First-principles data

Formula	Functional	Result
H|Ge2|CH3 at −2.5% strain with 22×10¹² holes per cm²	VASP (PBE, rigid bands)	ΔEg (Stark) -24 meV; gate voltage -1.27 V; CET 1.67 nm
F|Si2Ge1|Br with 6×10¹² electrons per cm²	VASP (PBE, rigid bands)	ΔEg (Stark) -101 meV
H|Si3|F at −1% strain with 15×10¹² holes per cm²	Quantum ESPRESSO (PBE, charged gate)	ΔEg (Stark) -52 meV; CET 1.76 nm
H|Ge1Si1|F at +0.5% strain with 5×10¹² electrons per cm²	DFT (r2SCAN)	ΔEg (Stark) 13 meV
H/Si3/H slab under 1% compressive strain at an electron density of 1.5×10¹³ cm⁻²	VASP (PBE, rigid bands)	ΔEg (Stark) -14 meV; gate voltage 2.17 V; CET 1.72 nm
Br/Si3/CN slab with +2% strain and electron doping of 25×10¹² cm⁻²	DFT (r2SCAN)	ΔEg (Stark) 15 meV
hole-doped CH3/Ge2Si1/H (ps = 8×10¹² cm⁻², ε = +1.5%)	DFT (r2SCAN)	ΔEg (Stark) 23 meV; CET 1.72 nm
H/H-terminated Ge4Si1 slab at a strain of −1% and a 2D hole density of 5×10¹² cm⁻²	DFT (r2SCAN)	ΔEg (Stark) 12 meV; gate voltage -0.121 V; CET 1.86 nm
CH3|Si3Ge2Si1|H at +1.5% strain with 8×10¹² holes per cm²	DFT (r2SCAN)	ΔEg (Stark) -190 meV
Cl|Si2Ge2|CN with 6×10¹² electrons per cm²	our DFT code (LDA, rigid bands)	ΔEg (Stark) -124 meV
H–Si3–H thin film at a strain of −1% and a hole concentration of 1.5 × 10¹³ cm⁻²	VASP (PBE, rigid bands)	ΔEg (Stark) -14 meV; gate voltage -1.28 V; CET 1.74 nm
CN|Si1Ge1|H at −2% strain with 15×10¹² electrons per cm²	our DFT code (LDA, rigid bands)	ΔEg (Stark) -50 meV; gate voltage -2.10 V; CET 1.73 nm
H|Ge4|H at −2.5% strain with 4.5×10¹² electrons per cm²	our DFT code (LDA, rigid bands)	ΔEg (Stark) -27 meV; gate voltage 1.33 V; CET 2.22 nm
Br|Si1Ge3Si1|Br at +2% strain with 15×10¹² electrons per cm²	DFT (r2SCAN)	ΔEg (Stark) -46 meV; gate voltage 1.08 V; CET 1.68 nm
F|Ge2|Br at +1.5% strain with 12.5×10¹² electrons per cm²	DFT (r2SCAN)	ΔEg (Stark) -13 meV
H|Ge2|Cl at +0.8% strain with 6×10¹² holes per cm²	our DFT code (LDA, rigid bands)	ΔEg (Stark) -40 meV
H|Si2|H at +0.7% strain with 18.5×10¹² electrons per cm²	our DFT code (LDA, charged gate)	ΔEg (Stark) -5 meV; gate voltage 2.13 V; CET 1.64 nm
Cl|Si1Ge4Si1|CCH at +2% strain with 10.5×10¹² holes per cm²	VASP (PBE, rigid bands)	ΔEg (Stark) -61 meV; gate voltage -1.55 V; CET 1.74 nm
Br|Ge2Si3|H at +1% strain with 25×10¹² electrons per cm²	Quantum ESPRESSO (PBE, charged gate)	ΔEg (Stark) 165 meV; CET 1.52 nm
H|Si2Ge1Si2|CH3 at −2.3% strain with 16.5×10¹² holes per cm²	DFT (r2SCAN)	ΔEg (Stark) -43 meV
Br|Si3|H at +3% strain with 24×10¹² holes per cm²	our DFT code (LDA, charged gate)	ΔEg (Stark) 35 meV; CET 1.36 nm
H–Si4Ge1Si1–H carrying 4×10¹² extra electrons per square centimeter under 0.5% tension	our DFT code (LDA, charged gate)	ΔEg (Stark) -168 meV
H/Si6/H at an electron density of 4.5×10¹² cm⁻²	our DFT code (LDA, rigid bands)	ΔEg (Stark) -79 meV; gate voltage 0.770 V; CET 1.97 nm
Cl|Ge4Si2|Br at −3% strain with 12×10¹² electrons per cm²	our DFT code (LDA, rigid bands)	ΔEg (Stark) 175 meV; CET 1.63 nm